Computed values

hydroxylated monoclinic ZrO2(-111), with 4.5 bridging OH per nm², surface Zr atom (bonded to 6 O, and to O of the adsorbate; 1.3 Å below the adsorbate-free surface's top heavy atom) beside intact adsorbed SiMe3(OEt), coverage 0.75 per nm² by HSE06 ΔSCF on r2SCAN+rVV10 geometries (remark: its lab check passed, but had no case like this; its calibration, in a metal, may not carry over; a bond of the surface opens; less sure for a transition metal in a compound) => Zr 3d5/2 BE (vs. E$_{vac}$ of the adsorbate-free surface, one-point calibration to experiment) 186.58 eV